α-cristobalite SiO2(101) with 4.9 Q³ silanols/nm², surface O atom (bonded to H and Si, and to Sn of the adsorbate; donating an H bond to O; level with the adsorbate-free surface's top heavy atom) beside intact adsorbed SnCl4, adsorption density 0.61 nm⁻² / r²SCAN ΔSCF on r²SCAN+rVV10 geometries (remark: its lab check passed, but had no case like this) / O 1s BE (vs. E_vac of the adsorbate-free surface, one-point calibration to experiment): 539.00 eV / O 1s core-level shift with respect to the substrate line: 1.02 eV / initial-state contribution to the O 1s core-level shift relative to the substrate peak: 1.06 eV / final-state contribution to the O 1s core-level shift relative to the substrate peak: -0.04 eV
bare α-Al2O3(0001), surface O atom (bonded to 5 Al; 2.1 Å below the adsorbate-free surface's top heavy atom) beside the adsorbed product of the step Hf(NEtMe)4 → Hf(NEtMe)3* + NEtMe*, coverage 0.73 per nm² / r²SCAN ΔSCF on r²SCAN+rVV10 geometries (remark: its lab check passed, but had no case like this; the product may have lower forms) / O 1s BE (vs. E_vac of the adsorbate-free surface, one-point calibration to experiment): 535.82 eV / O 1s core-level shift with respect to the substrate line: 0.49 eV / initial-state contribution to the O 1s core-level shift relative to the substrate peak: 0.61 eV / final-state contribution to the O 1s core-level shift relative to the substrate peak: -0.12 eV